DFT results

Formula & Symmetry & Method & Result \\
\hline
Ti2NbAuC & P4/mmm & r²SCAN & unsigned quadrupole coupling constant (QCC) of Nb 181 MHz; highest nuclear quadrupole resonance frequency of niobium 30.1 MHz; carbon electric field gradient (V_zz) -0.45 ×10²¹ V/m²; EFG asymmetry parameter η at the C site 0.00 \\
Ni2MnNb & P4/mmm & r²SCAN & reflectivity for light of wavelength 450 nm 59 %; reflectivity for light of wavelength 550 nm 61 %; reflectivity for light of wavelength 633 nm 60 %; reflectivity for light of wavelength 650 nm 59 % \\